Calculated properties

| formula | space group | method | theoretical density [g/cm^3] | mean nearest-neighbour distance [angstrom] | unit-cell edge length a [angstrom] | unit-cell edge length b [angstrom] | c-axis lattice parameter [angstrom] | interaxial angle β in the conventional cell [deg] |
|---|---|---|---|---|---|---|---|---|
| Sc4Y3N7 | Cm | GGA-PBEsol | 5.140 | 2.260 | 10.38 | 4.666 | 7.341 | 98.16 |